DFT results

| compound | system | theory | remark | result |
|---|---|---|---|---|
| Pca2₁ HfO2 with Y on 6.25% and Mo on 3.12% of the cation sites | unstressed, disorder represented by a single Hf29Y2MoO64 quasirandom cell | r2SCAN+rVV10 | not checked against measurements | a 5.245 Å; unit-cell dimension along the b axis 5.034 Å; lattice parameter c 5.059 Å |
| Pca2₁ HfO2 with Si on 6.25% and Sn on 6.25% of the cation sites | unstressed, disorder represented by a single Hf28Si2Sn2O64 quasirandom cell | DFT (LDA) | not checked against measurements; the polar phase is strongly distorted | a 5.229 Å; unit-cell dimension along the b axis 4.954 Å; lattice parameter c 4.986 Å |
| sphalerite-structure GaN:(Sr,Ge) with 25 at.% Sr and 25 at.% Ge relative to all cations | unstressed, disorder represented by a single Ga24Sr12Ge12N48 quasirandom cell | DFT-PBEsol | not checked against measurements | a 4.744 Å |
| W-doped anatase TiO2 (2 W on Ti sites and 1 Ti vacancy per 16 formula units) | lowest-energy configuration found, zero stress, space group C2, axes of the ideal anatase cell with a ≤ b | DFT-PBEsol | not checked against measurements | lattice constant a 3.796 Å; length of lattice vector b 3.796 Å; c 9.458 Å; V_cell/Z 34.08 Å³; maximum deviation from 90° of the angles between lattice vectors 0.2 ° |